LiAlMo2O8 in No. 2 by r2SCAN meta-GGA -> r2SCAN gap without the coupling 4.06 eV
LiCu3Ru2O6 in No. 12 by r2SCAN meta-GGA -> nearest neighbours (Cu–O) 1.82 Å, nearest neighbours (Ru–O) 2.00 Å, nearest neighbours (Li–O) 2.08 Å